{"formula": "α-gallium nitride", "case": "substitutional Cu impurity at the Ga site, net charge: -1, unpaired electrons: 1", "xc": "HSE06", "shortest Cu–N interatomic distance [Å]": 1.95, "bond-stretching force constant k between Cu and its nearest N neighbor [eV/Å²]": 7.3, "d(Cu–N) for the 2nd–4th nearest N atoms [Å]": 2.04, "bond-stretching force constant between copper and each of its 2nd to 4th closest nitrogen atoms [eV/Å²]": 3.2}